Simulation summary

At the RPBE//rev-vdW-DF2 level, CH3O adsorbed on Ru(10-15) precovered with 0.6 cymene per nm² (1.69 nm² cell, cymene: p-cymene) (remark: the same calculation in rev-vdW-DF2 missed its lab check on clean surfaces; the search may have missed a lower arrangement of the layer; the clean surface's cell may differ in width) shows a ΔE_ads relative to the clean surface (positive = weaker adsorption) of 0.06 eV.
At the rev-vdW-DF2 level, N2 adsorbed on a (110) molybdenum surface already carrying 2.3 acetylacetonate groups per square nanometer (1.75 nm² cell, acac: acetylacetonate) (remark: this method missed its lab check on clean surfaces; the layer rearranges into a higher form than its reference, and a lower one may exist; the layer has a lower arrangement that the search missed; the clean surface's cell may differ in width) shows a ΔE_ads relative to the clean surface (positive = weaker adsorption) of 0.36 eV.
At the r²SCAN+rVV10//rev-vdW-DF2 level, CH3* on Ir(211) at an EtCp precoverage of 1.6 nm⁻² (A = 1.82 nm²) (remark: the same calculation in rev-vdW-DF2 missed its lab check on clean surfaces; the clean surface's cell may differ in width) shows a ΔE_ads relative to the clean surface (positive = weaker adsorption) of 0.12 eV.